intermediate in the oxidative addition reaction PtCl2(CO) + GeH4 → PtH(GeH3)Cl2(CO) in the gas phase, singlet, with both the old and the new bonds by ωB97X-D3(BJ) → ΔS(298 K, 1 bar) relative to separated reactants -135.3 J/(mol K), q_Hirshfeld (first reactant fragment) -0.18 e
a 3-atom Mn cluster on Mo(110), lowest form found, unreacted with the surface by DFT-PBEsol (remark: the same calculation in r2SCAN+rVV10 missed its lab check; its magnetic state differs between methods) → cluster binding energy per atom vs. separated adatoms on the surface (positive = bound) 0.29 eV, detachment energy of one atom to an isolated adatom 0.50 eV, binding energy per atom relative to free atoms (positive = bound) 3.99 eV